First-principles data

Formula  Space group  Method  r2SCAN phonon-limited temperature coefficient of resistivity α at 300 K with any correction for spin-orbit coupling [% per K]
Hf$_{2}$ZrGe$_{2}$  P4/mbm, No. 127  Ziman's formula (on r²SCAN's electron-phonon coupling, with PBEsol's spin-orbit correction)  0.359